At the DFT-HSE06 level, the (110) GaMnB surface (Cmmm, No. 65) (5.5 Å thick) (remark: doubtful: it includes the strain energy of another functional's geometry) shows a surface energy per unit area of 1.08 J m⁻².

According to rev-vdW-DF2, tantalum replacing zirconium (next to 6 S) in Zr3S3Se2Te (P3m1, No. 156) (1 of 12 replaced) has a mean density of states in a window of roughly ±0.4 eV centred on E_F of 0.333 states/eV per atom.

At the DFT-HSE06 level, the (100) Pb2MgSSe2 surface (Imm2, No. 44) (4.1 Å thick) shows an electron affinity (EA) of 2.66 eV.

At the PET-MAD-S 1.6 (machine-learned potential) level, the (100) Ru5Nb2Ta surface (Pbam, No. 55) (13.5 Å thick) shows a surface energy per unit area of 3.10 J m⁻².

According to optB88-vdW, a neutral aluminum monovacancy (site 3 of 3) in Al8NiZr2 (P4/mmm, No. 123) (44-atom cell, μ_i = μ_i(pure element)) (remark: doubtful: it includes the strain energy of another functional's geometry) has a defect formation enthalpy ΔH_f of 1.09 eV.

According to HISS, the (100) B2NP surface (Pmn2_1, No. 31) (4.3 Å thick) has a calculated band gap of 2.18 eV.

According to r2SCAN+D3(BJ), the (100) Au5Hf surface (Cmmm, No. 65) (13.0 Å thick) has a surface energy per unit area of 1.46 J m⁻².

At the r2SCANh level, Hg2Mg2CsAs3 (Pmmm, No. 47) shows a calculated band gap of 0.70 eV.

According to PBEsol+DMFT, a (001) film of Cr3Co (about 8 Å thick ({110} on the underlying cubic axes), with Cu for the outermost Co) has a calculated band gap of 0.00 eV.

At the DFT-HSE06 level, iridium replacing calcium (site 1 of 2) in V2Ca3O8 (C2/m, No. 12) (1 of 12 replaced) (remark: doubtful: the cell's symmetry or starting geometry may have kept it from a lower structure) shows an energy of substitution of 8.22 eV.

At the DFT-r2SCAN level, a (010) thin film of Ag2Ba4N (ca. 12 Å thick, in the ordered crystal's own setting, outermost Ba sites occupied by Ca) shows an E_vac − E_F of 2.51 eV.

At the BLYP+D3 level, oxygen replacing nitrogen (site 2 of 3) in Al2Ga6N3As5 (P1, No. 1) (1 of 6 replaced) (remark: doubtful: it includes the strain energy of another functional's geometry) shows an energy of substitution of -2.05 eV.

According to DFT-HSE06, the (110) AlAg2Pd2 surface (I4/mmm, No. 139) (6.1 Å thick) has a calculated band gap of 0.00 eV.

At the AM05 level, a neutral barium monovacancy (site 2 of 2) in Nb2ScBa3O9 (P-3m1, No. 164) (45-atom cell, μ_i = μ_i(pure element)) (remark: doubtful: it includes the strain energy of another functional's geometry) shows a defect formation enthalpy ΔH_f of 3.00 eV.

According to SCAN, TlSe-type GaInTe2 (remark: doubtful: it includes the strain energy of another functional's geometry) has an E_form of -0.30 eV per atom.

At the MGGAC level, the (100) RuWV surface (P4/nmm, No. 129) (7.6 Å thick) shows a calculated band gap of 0.00 eV.

At the evGW@r2SCAN level, tungsten replacing tellurium in MgBa2TeO6 (Fm-3m, No. 225) (1 of 4 replaced) shows a calculated maximum gap around the Fermi energy of 5.491 eV and a calculated ε(lowest unoccupied) − ε(highest occupied) of 5.491 eV.

According to SevenNet-l3i5 (machine-learned potential), a neutral antimony monovacancy in YLaSbO2 (I4mm, No. 107) (25-atom cell, μ_i = μ_i(pure element)) (remark: doubtful: the cell's symmetry or starting geometry may have kept it from a lower structure) has a defect formation enthalpy ΔH_f of 0.53 eV.

At the DFT-r2SCAN level, a neutral Mn vacancy (next to 1 Cr and 6 Te) in Mn2TiCrTe6 (R3) (30-atom cell) shows a mean density of states in a window of roughly ±0.4 eV centred on E_F of 0.527 states/eV per atom, a degree of spin polarisation around E_F of 23.23 %, a total magnetic moment per cell of 11.21 Bohr magnetons and a maximum local spin moment of 4.342 Bohr magnetons.

According to r2SCAN+D3(BJ), the (100) AlIn2Zr surface (I4/mmm, No. 139) (4.1 Å thick) (remark: doubtful) has a mean density of states in a window of roughly ±0.2 eV centred on E_F of 0.766 states/eV per atom.

At the DFT-HSE06 level, the (100) surface of V5Ge (Cmmm) (4.1 Å film) shows a calculated band gap of 0.00 eV.

At the DFT-HSE06 level, the (100) surface of AgCu4 (P4/nmm) (10.8 Å film) shows a calculated band gap of 0.00 eV.

According to MACE-MPA-0 (machine-learned potential), zinc replacing sulfur (site 2 of 3) in V5S8 (C2/m, No. 12) (1 of 16 replaced) has an energy of substitution of 1.85 eV.

At the HISS level, a nanosheet of GeO (Pmn2_1, No. 31) (4 layers thick) shows a calculated smallest valence-to-conduction band gap at the same k-point of 2.942 eV.